Computed values

## ordered Sc2P0.5As0.5Bi (P2/m, monoclinic), neutral Bi on the P site, 32-atom cell
DFT (LDA) results
density of states N(E) averaged over approximately E_F ± 0.4 eV: 0.321 states/eV per atom

## Ti2Ru3Ni2Al3 (P4mm, tetragonal)
HSEsol results
density of states N(E) averaged over approximately E_F ± 0.4 eV: 0.221 states/eV per atom

## IrRh3 (I4/mmm, tetragonal), Ru-on-Rh substitution (site 1 of 2), 1 in 24
DFT-HSE06 results
density of states N(E) averaged over approximately E_F ± 0.4 eV: 0.856 states/eV per atom

## vanadium monoboride (I4_1/amd, tetragonal)
DFT (LDA) results
density of states N(E) averaged over approximately E_F ± 0.4 eV: 0.359 states/eV per atom

## TiMo5IrAg (Pmm2, orthorhombic), Pt-on-Ag substitution, 1 in 4
DFT-PBEsol results
density of states N(E) averaged over approximately E_F ± 0.4 eV: 0.994 states/eV per atom

## RhCu (P4/nmm, tetragonal), neutral Cu on the Rh site, 32-atom cell
HSE12s results
density of states N(E) averaged over approximately E_F ± 0.4 eV: 0.549 states/eV per atom

## Ti5Ta3N4 (P4mm, tetragonal), Nb-on-Ti substitution (site 1 of 5), 1 in 20
BEEF-vdW results
density of states N(E) averaged over approximately E_F ± 0.4 eV: 0.726 states/eV per atom

## 2H-niobium disulfide, W-on-Nb substitution, 1 in 8
r2SCAN+rVV10 results
remark: doubtful: the cells may differ in a second way, such as a distortion that only some of them made, so their differences needn't come from the stated change
density of states N(E) averaged over approximately E_F ± 0.4 eV: 0.579 states/eV per atom

## NiAg7 (Fm-3m, cubic), Cd-on-Ag substitution (next to 12 Ag), 1 in 28
vdW-DF3-opt2 results
density of states N(E) averaged over approximately E_F ± 0.4 eV: 0.376 states/eV per atom

## Ta3Mo8 (C2/m, monoclinic), W-on-Ta substitution (site 2 of 2), 1 in 9
optPBE-vdW results
density of states N(E) averaged over approximately E_F ± 0.4 eV: 0.514 states/eV per atom

## Sr2Mg2GaSn (Pmc2_1, orthorhombic)
LAK results
density of states N(E) averaged over approximately E_F ± 0.4 eV: 0.456 states/eV per atom

## RhCoNiAl (I-4m2)
r2SCAN+rVV10 results
density of states N(E) averaged over approximately E_F ± 0.4 eV: 0.733 states/eV per atom
spin polarization ratio near the Fermi energy: -58.03 %
largest local magnetic moment (spin contribution): 1.838 Bohr magnetons

## NiCu11Sn4 (Pmm2), neutral Sn-on-Cu antisite (site 2 of 6), 32-atom cell
DFT-r2SCAN results
density of states N(E) averaged over approximately E_F ± 0.4 eV: 0.258 states/eV per atom

## tetragonal TiIr
DFT-r2SCAN results
density of states N(E) averaged over approximately E_F ± 0.4 eV: 0.858 states/eV per atom

## Zr3Au3Cu2 (P-62m, hexagonal), Hf-on-Zr substitution, 1 in 9
DFT-HSE06 results
density of states N(E) averaged over approximately E_F ± 0.4 eV: 0.684 states/eV per atom

## La2Pd3AuAs4 (P-4m2), neutral As vacancy (site 3 of 3), 30-atom cell
HSE12s results
density of states N(E) averaged over approximately E_F ± 0.4 eV: 0.316 states/eV per atom